compound & symmetry & method & remark & formation energy [eV/atom] \\
\hline
C6TaV5 & C2/m, no. 12 & DFT (PBEsol) & - & -0.53 \\
RhAlIn2 & Pnma & PET-OMat-S (machine-learned potential) & - & -0.29 \\
Mg2ScSn3 & Cmmm & DFT (r2SCAN) & - & -0.29 \\
AuBa8N2 & C2/m, no. 12 & AM05 & doubtful: it includes the strain energy of another functional's geometry & -0.29 \\